Simulation summary

- Co2ScSiB (I4mm): r2SCAN meta-GGA electrons per atom (filled shells, B 2p) 2.8, band centre from the Fermi level (filled shells, B 2p) -3.68 eV
- Sn4Au2La3 (C2/m): r2SCAN meta-GGA colour CIELAB (L*) 73, colour CIELAB (a*) 2, colour CIELAB (b*) -1, colour CIELAB (C*) 3